Calculated properties

Compound, Space group, Theory, Result
wurtzite-stannite Cu2HgGeS4, -, r2SCAN+rVV10, shear modulus μ 29 GPa; elastic modulus (E) 77 GPa
D019 Co3Pt, "P6_3/mmc, no. 194", r2SCAN, lowest formation energy of an A_B + B_A antisite defect pair 0.81 eV